Calculated properties

DD-RSH-CAM run on zinc-blende AlP in F-43m, Ta on Al's site finished: highest stable charge q = 2 e, lowest stable charge state = 0.00 e
RPBE//rev-vdW-DF2 run on the reaction Al(N(CH3)2)F* → Al(N(CH3)2)* + F* on Al-terminated γ-TiAl(110) (remark: this method puts whole depositions too far uphill) finished: reaction energy with each species adsorbed separately = 0.88 eV
HSE06 on r2SCAN geometries run on a-InGaO (In:Ga = 3:1), O atom (neighbours In at 2.08 Å (which has 4 O), In at 2.09 Å (4 O), In at 2.18 Å (6 O); 2.89 Å from the defect) at an O vacancy holding one H (charge 0; as H on metal; the missing O was bonded to 2 In and 1 Ga; nearest metals In at 2.0 Å, In at 2.1 Å, In at 3.4 Å, In at 3.5 Å and In at 3.7 Å) (remark: a learned potential made the glass; this form is never the stable one in HSE06) finished: s-projected atomic spin population (PAW sphere) = 0.012 electrons, spin-up minus spin-down p occupancy of the atom's PAW sphere = 0.132 electrons
ωB97M-V//r2SCAN+rVV10 run on SiHCl3 on the bare p(2×2)-reconstructed Ge(100) surface with buckled dimers, associative (non-dissociative) adsorption at 0.78 nm⁻² (remark: the same calculation in r2SCAN+rVV10 missed its lab check; at best metastable, as a reacted form is lower in r2SCAN+rVV10) finished: adsorption energy (negative if bound) = -0.62 eV
ωB97M-V//r2SCAN+rVV10 with a CCSD(T) cluster correction run on α-cristobalite SiO2(101) with 4.9 single silanols per nm², reaction O-AlMe2* + H2O → O-AlMe(OH)* + CH4 (co-reactant's ligand exchange; following O-H* + AlMe3 → O-AlMe2* + CH4; the grafted Al is bonded to one O and one OH of the surface), 1.63 nm² cell (remark: not checked against measurements) finished: adsorption energy before reaction (negative if bound) = -0.89 eV, energy of the separated products relative to the separated reactants = -1.51 eV, reaction energy ΔE, separated reactants → adsorbed products (before desorption) = -1.12 eV
B3LYP-D4/C-PCM run on ethylenediamine-assisted reaction SiF3-OSiH3 + H2O (aq, Si-O cleavage, SiO2 cluster model), 3 added explicit waters, c(etchant) = 1 mol/L, along the associative path (remark: this method missed its lab check; another path, with a much lower barrier, may be taken instead) finished: free energy difference at 25 °C between the two points that fix the ωB97M-V barrier (upper minus lower) = 52.5 kJ/mol
r2SCAN+rVV10 run on (100)-oriented freestanding β-Ga2O3 (C2/m) film 6 cation layers thick, Miller indices referred to a 12.2 × 3.0 × 5.8 Å cell, 2×1 surface cell, 4 HF adsorbed per 35 Å² cell on each surface (remark: not checked against measurements) finished: cation interlayer distance d_1,2, counted from the surface and averaged over the two sides of the slab = 2.968 angstrom, cation interlayer distance d_2,3, counted from the surface and averaged over the two sides of the slab = 2.977 angstrom, cation interlayer distance d_3,4, counted from the surface and averaged over the two sides of the slab = 2.969 angstrom
DD-RSH-CAM + a hydrogenic model with r2SCAN's band mass run on α-GeTe in R3m, Sn on Te's site (remark: spin-orbit coupling matters here, and is left out; this method missed its lab check) finished: trap level Et − Ev (0/−) = 0.00 eV, trap depth Ec − Et (0/−) = 0.55 eV, trap level Et − Ev (−/2−) = 0.00 eV, trap depth Ec − Et (−/2−) = 0.55 eV
scalar-relativistic r2SCAN run on isolated neutral V–Bi atom pair, lowest state found, repulsive part of V(R), classical collision of moving Bi with stationary V, lab-frame projectile energy (remark: not checked against measurements) finished: nuclear stopping power per unit atomic number density at 510 eV = 808 eV Å², nuclear stopping power per unit atomic number density at 1531 eV = 1490 eV Å², nuclear stopping power per unit atomic number density at 5102 eV = 2670 eV Å², nuclear stopping power per unit atomic number density at 15307 eV = 4290 eV Å²
r2SCAN with HSE06 band edges run on CuAu-I GaAlAs2, Ru(Al) defect, chemically ordered alloy (remark: less sure for a partly filled d or f shell; a charge may not be stable) finished: trap level Et − Ev (−/2−) = 1.74 eV, trap depth Ec − Et (−/2−) = 0.10 eV
rev-vdW-DF2//r2SCAN+rVV10 run on amorphous WO3 with 4.1 OH per nm² (a model of tungsten's native oxide), reaction [C2H3O2]* + HfCl4 → Cl* + [C2H3O2]HfCl3 at a full inhibitor layer of acetic acid (bound by AcOH + OH* → C2H3O2* + H2O; 3.4 per nm²), less one molecule per cell,, 1.46 nm² cell (remark: not checked against measurements; a structure isn't fully relaxed; from a constrained structure, not a true saddle; one patch of a glass that a learned potential made) finished: activation barrier relative to the adsorbed state = 1.30 eV
rev-vdW-DF2 run on PF3(ads) → PF2(ads) + F(ads) on Al-terminated RuAl(100) (remark: the saddle has no imaginary mode on a rigid slab) finished: P-F bond length in the transition state (breaking bond) = 2.37 angstrom, net Bader charge on the adsorbate in the activated complex = -1.83 e, zero-point energy contribution to the forward activation barrier = 0.00 eV
r2SCAN meta-GGA run on amorphous In-Ga-Zn-O (In:Ga:Zn = 1:1:2), O atom (bonded to 1 In, 1 Ga and 2 Zn; 3.11 Å from the defect) at interstitial H (charge -1; as a hydroxyl; nearest metals Zn at 2.3 Å, Zn at 2.3 Å, Ga at 2.5 Å, Ga at 2.8 Å and In at 3.0 Å) (remark: not checked against measurements; a learned potential made the glass; metals trap two of the electrons, and in HSE06 such forms are almost never as stable as charge +1; without the cell's charged background, about 0.2 eV higher per unit of positive charge; with the core hole its sign may differ) finished: O 1s binding energy shift without final-state effects, relative to the O average in the defect-free film = 0.12 eV, initial-state ΔBE(O 1s) vs. the same atom without the defect = -0.04 eV
rev-vdW-DF2//r2SCAN+rVV10 run on N2 on wurtzite-type ZnO(10-10) bearing 3.0 singly coordinated OH, 3.0 bridging OH and 3.0 molecular H2O per nm², associative (non-dissociative) adsorption at 0.75 nm⁻² (remark: not checked against measurements) finished: adsorption energy (negative if bound) = -0.13 eV
RPBE run on W(110)-supported Mn4 cluster, adsorbed without reacting with the surface (remark: the same calculation in r2SCAN+rVV10 missed its lab check; its magnetic state differs between methods) finished: energy of the heaped or upright form less the flat-lying form = 1.40 eV
r2SCAN meta-GGA run on asymmetric Σ3 (55-4)//(-1-18) tilt boundary about [1-10] in BCC Mo finished: distance from the center of the largest interstitial hole to the nearest nucleus = 2.09 angstrom
HSE06-D3(BJ)//r2SCAN+rVV10 run on amorphous HfO2 surface bearing 6.7 OH groups per nm², reaction O-H* + Hf(NMe2)4 → O-Hf(NMe2)3* + HNMe2 (Hf(NMe2)4 = tetrakis(dimethylamido)hafnium) at a full inhibitor layer of chlorotrimethylsilane (bound by SiMe3Cl + H* → SiC3H9* + HCl; 2.5 per nm²), cell footprint 1.19 nm² (remark: not checked against measurements; a surface atom is drawn up, over an unknown barrier; one patch of a glass that a learned potential made) finished: final-state energy with products adsorbed, relative to reactants at infinite separation = -0.60 eV, reaction energy between isolated reactants and isolated products = -0.21 eV
RPBE run on tetragonal Al3 Zr1 in I4/mmm, N(i) defect, D0_23 structure (remark: not checked against measurements) finished: defect formation energy relative to the lowest-energy N site at the Al-rich limit where a native defect becomes spontaneous = 0.73 eV, defect formation energy relative to the lowest-energy N site at the Zr-rich limit where a native defect becomes spontaneous = 0.00 eV, ΔEf relative to the most stable N site (midpoint chemical potentials) = 0.00 eV
r2SCAN+rVV10 run on Re3 cluster on H-terminated Si(111) (one H per top Si atom), lowest energy found, reactions with the surface allowed (remark: this method missed its lab check; it reacts with the surface, and a lower structure may well be missing) finished: Eb/n relative to isolated adatoms (positive = attractive) = 0.76 eV, ΔE per atom relative to bulk metal = 2.77 eV, E_bind per atom, free-atom reference (positive = stable) = 5.19 eV
r2SCAN+rVV10 run on pseudomorphic Cu on monolayer h-BN, 1 atomic layer finished: surface work function = 4.81 eV, shortest adlayer–N(substrate) interatomic distance, first adlayer = 3.19 angstrom, average Bader charge of the first-layer atoms = 0.00 e, absolute value of the Hirshfeld-projected spin moment per atom, top layer = 0.00 μB, d-band center of the top layer relative to the Fermi level = -1.97 eV
r2SCAN meta-GGA run on Si substituting for Al at the coincidence interface of NiAl(110) with bcc Ta(110), substituting on the most compressed Al site, one solute atom per 0.70 nm², matched at 2:3 surface cells, rotated by 0°, Ta strained by 0.1% and 0.1% (remark: not checked against measurements; an idealized interface, with no sites tried inside the Ta) finished: ΔE_seg from a substitutional site in bulk NiAl (negative = attractive) = -0.04 eV
PBEsol on HSE06 geometries run on C in Fd-3m, Cu on C's site, charge +1, spin 1, about C3v symmetry, nucleus: C with 4 C at 1.54 to 1.56 Å, 2.95 Å from the atom with the most spin, mean of 3 alike finished: isotropic ¹³C hyperfine coupling constant = 2.80 MHz, anisotropic ¹³C HFC A_aniso (A∥ = A_iso + 2A_aniso) = -0.46 MHz, spin-up minus spin-down electron count in the atom's Voronoi cell = 0.011 electrons
HISS + transition-state theory with a kT/h prefactor run on a Si dangling bond (backed by three Si) near the interface of HfO2 on Si(001), 0.6 Å into the Si from interface 1, the upper (001) face of Si against HfO2, total charge 0, reaction: Si• + H2O → Si-OH + H (remark: one path at one site in one model; the released atom ends up bonded, not free; an end point may not be fully relaxed; more than one step, with one saddle converged; not checked against measurements) finished: log10 kf (kf in s⁻¹, ZPE-corrected) at 125 °C = -4.9, log10 kf (kf in s⁻¹, ZPE-corrected) at 400 °C = 2.6, log10(k_reverse [s⁻¹]) at 125 °C, incl. ZPE = -1.3, log10(k_reverse [s⁻¹]) at 400 °C, incl. ZPE = 4.7
DFT-LDA run on polar orthorhombic (Pca21) Hf0.5Zr0.5O2 with Ga on 6.25% of the cation sites and compensating vacancies on 1.56% of the O sites, biaxially strained (+1%) (001) film, one Hf15Zr15Ga2O63 special quasi-random supercell, monodomain state, direction 1 the long axis and direction 3 the polar axis, with P measured from fluorite (remark: not checked against measurements) finished: piezoelectric constant e33 = -1.58 C m⁻², piezoelectric constant e31 = -1.42 C m⁻², piezoelectric constant e32 = -1.50 C m⁻², piezoelectric constant e15 = -0.27 C m⁻², piezoelectric constant e24 = 0.90 C m⁻²
r2SCAN meta-GGA run on amorphous In-Ga-Zn-O (In:Ga:Zn = 1:3:2), Ga atom (bonded to 4 O at 1.82 to 1.90 Å), defect-free, melt-quenched sample 5 (remark: such values missed their lab check; a learned potential made the glass) finished: ⁷¹Ga NMR quadrupolar coupling parameter C_Q = 16.5 MHz, electric field gradient asymmetry parameter = 0.86
HSE06 on r2SCAN geometries run on amorphous InGaZnO4 of low density (5.24 g/cm³), In atom (neighbours O at 2.07, 2.10, 2.12, 2.25 and 2.29 Å; nearest metal Ga at 2.92 Å; 3.22 Å from the defect) at interstitial H (charge 0; as H on metal; nearest metals In at 2.3 Å, Ga at 3.1 Å, In at 3.1 Å, Zn at 3.2 Å and In at 3.2 Å) (remark: a learned potential made the glass; this method's Ga and In couplings were 30 to 70% too small in two measured radicals; the isotropic part lacks core polarization; this form is never the stable one in HSE06) finished: isotropic hyperfine constant A_iso of ¹¹⁵In = -17.3 MHz, ¹¹⁵In HFCC (smallest-magnitude principal component) = -17.0 MHz, ¹¹⁵In A-tensor principal value (middle by absolute value) = -17.3 MHz, ¹¹⁵In HFCC (largest-magnitude principal component) = -17.8 MHz
r2SCAN meta-GGA run on Ru-doped Σ9 (221)[1-10] symmetric tilt grain boundary of fcc Cu, solute on the roomiest Cu site, 0.77 nm² of boundary per solute atom (remark: this method missed its lab check) finished: segregation energy from substitutional solution in bulk copper (negative when the solute is bound) = 0.10 eV
B3LYP-D4/C-PCM run on the second intermediate in the aqueous cleavage of the Si-N bond of SiF3-N(SiH3)2 (a cluster model of silicon nitride) by H3PO4, 3 further explicit waters, etchant at 1 mol/L, associative path; at this point: adduct finished: silicon–nitrogen separation along the bond to the leaving group = 1.962 angstrom, silicon–oxygen distance in the new bond = 1.663 angstrom, bond angle between the newly attached and departing groups = 86 °
r2SCAN ΔSCF on r2SCAN+rVV10 geometries run on β-Si3N4(0001) surface with 6.0 NH2 and 6.0 NH groups per nm², F atom (bonded to Ti; accepting an H bond from N; one of 2 alike) of intact adsorbed TiF4, coverage 0.67 × 10¹⁴ cm⁻² (remark: not checked against measurements) finished: F 1s binding energy shift relative to F bonded to Ti in gas-phase TiF4 = -3.59 eV, F 1s initial-state shift vs. Ti-bound F in TiF4(g) = -2.16 eV, final-state contribution to the F 1s core-level shift relative to F bonded to Ti in gas-phase TiF4 = -1.43 eV
r2SCAN meta-GGA run on H2O impurity (one molecule, intact or as two OH) in amorphous 2:3:1 In-Ga-Zn oxide, charge 0, as two hydroxyls, with O bonded to In at 2.09 Å, In at 2.21 Å, and O bonded to Zn at 1.94 Å, In at 2.14 Å (remark: a learned potential made the glass) finished: ω_max of the defect (harmonic, host fixed) = 3603 1/cm, Bader charge averaged over those O atoms = -1.26 e
r2SCAN-D4//ωB97X-D3(BJ) run on gas-phase dissociative electron attachment e⁻ + Al2Me6 → AlMe3⁻ + AlMe3 (remark: not checked against measurements) finished: thermochemical threshold at 0 K = 0.91 eV
r2SCAN meta-GGA run on amorphous In-Ga-Zn-O (In:Ga:Zn = 2:1:2), O atom (bonded to 1 In and 3 Zn; 3.50 Å from the defect) at an O vacancy holding two H (charge 0; as two H on metals; the missing O was bonded to 1 In, 1 Ga and 2 Zn; nearest metals Zn at 2.0 Å, Zn at 2.0 Å, Ga at 2.5 Å, In at 2.8 Å and Zn at 3.1 Å) (remark: such values missed their lab check; a learned potential made the glass; includes a lasting rearrangement of the glass) finished: ¹⁷O quadrupolar coupling constant C_Q = 1.63 MHz, electric field gradient asymmetry parameter = 0.85